Simulation summary

Be2(NH3)B2N2F4(001) surface (P1) / r2SCAN+rVV10 / surface energy: 0.08 J m-2